PBEsol+DMFT predicts that ordered Pt$_4$PdZn$_{0.5}$Hg$_{0.5}$ [I4/mmm, no. 139] has a largest lasting magnetic moment of any d shell in the paramagnetic regime of 0.115 μB, an instantaneous d-shell moment (maximum over sites) of 0.780 μB and a quasi-particle mass in units of the bare band mass of 1.044.
Tersoff (force field) predicts that GeSi5 [Imm2] (-2.25% uniaxial strain along [010]) has an average volume per atom of 20 Å3/atom.
PET-OMat-S (machine-learned potential) gives Sr2Au3Sn [R-3m] (remark: without LO-TO splitting) a highest Γ-point phonon frequency of 149 cm^-1.
hybrid DFT (HSE06) predicts that Mo2IrRh [P4/mmm] (+0.8% biaxial strain in the (001) plane) has a lowest optical-branch frequency at the BZ center (negative for an imaginary mode) of 120.5 cm^-1.
hybrid DFT (HSE06) gives AlBa$_2$ [I4/mmm, no. 139] (remark: without LO-TO splitting) a highest Γ-point phonon frequency of 166 cm^-1.
hybrid DFT (HSE06) predicts that Au$_2$PtMg$_3$ [P4/mmm, no. 123] has a formation energy per atom of -0.7 eV atom⁻¹.
hybrid DFT (HSE06) predicts that Nb$_2$As [I4/mmm, no. 139] has a lowest optical-branch frequency at the BZ center (negative for an imaginary mode) of 86.94 cm^-1.
hybrid DFT (HSE06) gives ordered Ba$_{1.5}$Sr$_{0.5}$AuO$_2$Cl [Cm, no. 8] a computed minimum direct band gap of 3.563 eV.
hybrid DFT (HSE06) predicts that LaCaNO [R3m, no. 160] (on the lattice of SrLaNO) has a computed band gap E$_g$ of 3.1 eV.
DFT (r2SCAN) gives AuSrSi$_3$ [Fmm2, no. 42] an average volume per atom of 19 Å3/atom.
DFT (PBEsol) predicts that In$_3$Co$_3$Ir$_3$Hf$_2$Lu [Imm2, no. 44] (remark: not the ground state) has a formation energy per atom of -0.4 eV atom⁻¹.
hybrid DFT (HSE06) predicts that Ru$_2$ScGeP [I4mm, no. 107] (on the lattice of LaRu2GeP) (remark: without LO-TO splitting) has a highest Γ-point phonon frequency of 345 cm^-1.
hybrid DFT (HSE06) predicts that Al$_2$Cd$_3$La [P6/mmm, no. 191] has a lowest optical-branch frequency at the BZ center (negative for an imaginary mode) of 31.13 cm^-1.
DFT (PBEsol) gives InAl$_2$Co$_5$ [I4/mmm, no. 139] a Voigt-Reuss-Hill Poisson ratio ν$_{VRH}$ of 0.334, a speed of sound (longitudinal, polycrystalline) of 5.790 km s⁻¹, a polycrystalline shear wave velocity of 2.892 km s⁻¹ and a Debye temperature Θ$_D$ from the average sound velocity of 421.5 K.
MS-B86bl predicts that InSc$_2$YN [P4/mmm, no. 123] (+0.75% uniaxial strain along [110]) has an average volume per atom of 20 Å3/atom.
DFT (PBEsol) gives V4Co4SiGe3 [P-43m] (at 16 GPa) a computed minimum direct band gap of 1.034 eV.
DFT (PBEsol) gives Al$_5$In$_2$P$_3$As$_4$ [R3m, no. 160] (-4.5% uniaxial strain along [0001]) an energy difference ΔE with respect to the unstrained lattice of 18.12 meV atom⁻¹ and a uniaxial stress (+ tensile, − compressive) of -5.458 GPa.
DFT (LDA) gives TlMgP [P4/nmm, no. 129] (remark: doubtful: it relaxed to a cell whose proportions differ from the given one's by over 8%) a formation energy per atom of -0.3 eV atom⁻¹.
HSE12s predicts that AlTi$_5$C$_2$ [P$\bar{6}$m2, no. 187] has a density of states within about 0.2 eV of the Fermi energy of 0.279 states/eV per atom.
DFT (r2SCAN) gives ZnRh$_2$Sc$_2$ [Immm, no. 71] a density of states within about 0.2 eV of the Fermi energy of 0.501 states/eV per atom, a direction-averaged ω$_p$ of 4.474 eV and a ⟨ρλ⟩ (orientational average) of 12.83 10⁻¹⁶ Ω m².
DFT (r2SCAN) gives ordered Sc$_{0.25}$In$_{0.25}$Ga$_{0.5}$N [P2/m, no. 10] a cell length a of 5.380 angstrom, a b-axis lattice constant of 3.137 angstrom, a lattice constant c of 5.395 angstrom, a volumetric mass density of 6.864 g/cc, an average nearest-neighbor distance ⟨d$_{NN}$⟩ of 2.161 angstrom and a ∠(a, c) of the conventional cell of 109.3 °.
MACE-MPA-0 (machine-learned potential) gives CrGe [P2$_1$3, no. 198] (+0.5% biaxial strain in the (001) plane) an average volume per atom of 14 Å3/atom.
DFT (r2SCAN) predicts that Al$_3$BaSi [I4mm, no. 107] has a density of states within about 0.4 eV of the Fermi energy of 0.344 states/eV per atom and a largest normal-mode wavenumber at the simulation cell's Brillouin-zone center of 326.4 cm^-1.
DFT (r2SCAN) predicts that Sc2O2Se [P-3m1] (remark: without LO-TO splitting) has a highest Γ-point phonon frequency of 509 cm^-1.
DFT (PBEsol) predicts that Be$_4$HgSTe$_4$ [R3m, no. 160] has a hole effective mass m$_h$* harmonically averaged over directions of 0.295 m_e, an isotropic shear modulus μ (Hill approximation) of 29.49 GPa, a Hill-averaged Young's modulus of 75.61 GPa, a C$_{11}$ of 93.87 GPa and a C$_{12}$ of 36.32 GPa.
evGW0@r²SCAN predicts that InAl2AsSb2 [P3m1] (on the lattice of InGa2AsSb2) has a computed band gap E$_g$ of 0.7 eV.
DFT (r2SCAN) predicts that SrIr2Zn [R-3m] has a volumetric mass density of 9.795 g/cc, an average nearest-neighbor distance ⟨d$_{NN}$⟩ of 2.636 angstrom, a cell length a of 4.414 angstrom, a lattice constant c of 16.20 angstrom and an average of the 7 shortest interatomic distances from the Ir site of 2.610 angstrom.
DFT (r2SCAN) gives In$_4$NP$_2$As [P$\bar{4}$m2, no. 115] a formation energy per atom of -0.2 eV atom⁻¹.
hybrid DFT (HSE06) predicts that Ga$_4$BAs$_3$Sb$_2$ [Cm, no. 8] has a formation energy per atom of -0.2 eV atom⁻¹.
r²SCAN+rVV10 gives Sn$_3$O$_4$ [P2$_1$/c, no. 14] (+1% uniaxial strain along [001]) an average volume per atom of 16 Å3/atom.
WC gives LiZrPdAl [F-43m] a conduction-band effective mass of 1.02 m_e.
hybrid DFT (HSE06) gives Mg3Be3Se4Te2 [P3m1] (on the lattice of Cd3Be3Se4Te2) a computed minimum direct band gap of 2.065 eV.